Computed values

formula & system & method & remark & Hf 4f7/2 relative binding energy (substrate line set to zero) [eV] & initial-state Hf 4f7/2 chemical shift referenced to the substrate signal [eV] & Hf 4f7/2 core-level shift from the substrate line (final-state part only) [eV] \\
\hline
amino-functionalized (001) facet of monoclinic-phase HfO2, carrying 3.8 NH2 bridges and 3.8 OH bridges per nm² & surface Hf atom (bonded to 5 O and N, and to O of the adsorbate; 1.2 Å below the adsorbate-free surface's top heavy atom; one of 2 alike) beside reacted acetylacetone (enol) (split into C5H7O2 (on Hf) and H (on N)), areal coverage of 0.95 per square nanometer & r2SCAN ΔSCF on r2SCAN+rVV10 geometries & its lab check passed, but had no case like this; the surface is metastable, as it has a lower form; other products may be lower; less sure for a transition metal in a compound & -0.09 & -0.23 & 0.14 \\